In2BNP2 [Cm, no. 8], -2.25% [001] uniaxial strain, lateral dimensions fixed by DFT-r2SCAN (remark: doubtful: the gap is so narrow that the bands may be crossed or inverted) => calculated min. direct gap 0.330 eV
La2Se3 [C2/c, no. 15] by DFT-HSE06 => calculated min. direct gap 2.564 eV; vs measured: La2Se3 (I-43d): band gap = 2.3 eV
SrRbAs [P4/nmm, no. 129] by DFT-PBEsol => calculated min. direct gap 0.933 eV
PbZnP2 [I-42d, no. 122], +1% equibiaxial strain in (001) by DFT (LDA) (remark: doubtful: the gap is so narrow that the bands may be crossed or inverted) => calculated min. direct gap 0.049 eV
Sn2SrSe3 [P-3m1, no. 164] by WC => calculated min. direct gap 0.280 eV
Ga2InAlS4Se2 [P1, no. 1] by DD-RSH-CAM => calculated min. direct gap 2.236 eV
Al6GaP6As [R3m, no. 160] by DFT-r2SCAN => calculated min. direct gap 2.330 eV
Ga7NAs6 [R3] by HISS => calculated min. direct gap 1.515 eV